Computed values

r2SCAN shifted to the HSE06 gap gives La4Au3O4Cl (Amm2) an α at 589 nm (direct transitions only) of 5.4 per μm. r2SCAN+rVV10 shifted to the HSE06 gap gives BaAuS6 (P-1) an α at 589 nm (direct transitions only) of 44 per μm.